{"compound": "SrMgH4 (strontium magnesium hydride)", "space_group": "Cmc2_1, #36", "method": "G0W0 from r2SCAN", "minimum direct gap from r²SCAN-based G₀W₀ [eV]": 5.51, "Eg,dir − Eg (G0W0 on r2SCAN) [eV]": 0.56}
{"compound": "BeB2Se4", "space_group": "I-4, #82", "system": "start: r²SCAN", "method": "G0W0 from r2SCAN", "minimum direct gap from r²SCAN-based G₀W₀ [eV]": 3.33, "Eg,dir − Eg (G0W0 on r2SCAN) [eV]": 0.00}
{"compound": "Na2O2 (sodium oxide)", "space_group": "P-62m, #189", "method": "G0W0 from r2SCAN", "minimum direct gap from r²SCAN-based G₀W₀ [eV]": 6.44, "Eg,dir − Eg (G0W0 on r2SCAN) [eV]": 0.45}
{"compound": "NaCaAs", "space_group": "Pnma", "method": "G0W0 from r2SCAN", "minimum direct gap from r²SCAN-based G₀W₀ [eV]": 2.19, "Eg,dir − Eg (G0W0 on r2SCAN) [eV]": 0.00}
{"compound": "Na5H(OH)4", "space_group": "C2, #5", "method": "G0W0 from r2SCAN", "minimum direct gap from r²SCAN-based G₀W₀ [eV]": 7.72, "Eg,dir − Eg (G0W0 on r2SCAN) [eV]": 0.56}
{"compound": "hexagonal La2O2S", "method": "G0W0 from r2SCAN", "minimum direct gap from r²SCAN-based G₀W₀ [eV]": 5.40, "Eg,dir − Eg (G0W0 on r2SCAN) [eV]": 0.72}
{"compound": "SrBO2(ClO2)", "space_group": "Cm, #8", "method": "G0W0 from r2SCAN", "minimum direct gap from r²SCAN-based G₀W₀ [eV]": 6.64, "Eg,dir − Eg (G0W0 on r2SCAN) [eV]": 0.30}
{"compound": "Hg2(OH)F3·H2O", "space_group": "Pm, #6", "method": "G0W0 from r2SCAN", "minimum direct gap from r²SCAN-based G₀W₀ [eV]": 3.36, "Eg,dir − Eg (G0W0 on r2SCAN) [eV]": 0.00}